First-principles data

Calculations on B on Al's site next to Hf on Al's site in wurtzite AlN (space group P63mc) (charge 0, spin 1/2, about C1 symmetry, nucleus: N with 1 B at 1.58 Å, 2 Al at 1.94 to 1.95 Å and 1 Hf at 2.09 Å, 2.09 Å from the atom with the most spin) with PBEsol on HSE06 geometries yield a ¹⁴N isotropic hyperfine coupling constant of 20.1 MHz, an axial part b of the ¹⁴N hyperfine interaction (A∥ = a_iso + 2b) of 1.65 MHz, a ¹⁴N quadrupole coupling constant e²qQ/h of -1.53 MHz and a net spin within the atom's Voronoi cell of 0.058 electrons.
With PBEsol on HSE06 geometries, we obtain for a defect pair of a substitutional N dopant and a substitutional Al dopant (N_{C}–Al_{C}) in cubic diamond (carbon) (charge -1, spin 1/2, about Cs symmetry, nucleus: N with 2 C at 1.41 Å and 1 Al at 1.71 Å, part of the defect, 1.99 Å from the atom with the most spin) a ¹⁴N isotropic hyperfine coupling constant of 102 MHz, an axial part b of the ¹⁴N hyperfine interaction (A∥ = a_iso + 2b) of 10.4 MHz, a ¹⁴N quadrupole coupling constant e²qQ/h of 4.18 MHz and a net spin within the atom's Voronoi cell of 0.199 electrons.